Calculated properties

According to r2SCAN+rVV10, Fe3PbGe2 (P-6m2) has a net magnetic moment μ of 1.23 μ_B/atom. According to RPA@r2SCAN, GaB2NAs2 (P3m1, #156) has a formation enthalpy of -0.28 eV atom⁻¹. According to r2SCAN+D3(BJ), MgVI4 (R-3m, #166) ([11-20] axis strained uniaxially by +1.2%) has a maximum local spin moment of 2.824 Bohr magnetons, an energy difference ΔE with respect to the unstrained lattice of 0.742 meV per atom and a σ (uniaxial, tension positive) of 0.590 GPa. According to PET-OMAD-S (machine-learned potential), Ta2O5 (Cmmm, #65) (at 3 GPa) has a G_VRH of 65.81 GPa, a polycrystalline Young's modulus (Hill) of 180.6 GPa, a Hill-averaged Poisson ratio of 0.372, an isotropic aggregate VP of 6.470 km s⁻¹, a polycrystalline transverse sound velocity of 2.921 km s⁻¹ and a θD from elastic constants of 411.0 K. In the lab, Ta2O5 (phase not stated) shows a shear modulus of 58 GPa (effective C44 of textured sputtered film, surface acoustic waves), a Young's modulus of 116 GPa (film, ion-beam sputtered, 150 nm on fused silica, nanoindentation continuous stiffness), a Poisson's ratio of 0.23 (deposited film), a longitudinal speed of sound of 4.8 km/s (textured sputtered film, surface acoustic waves) and a transverse speed of sound of 2.6 km/s (textured sputtered film, surface acoustic waves).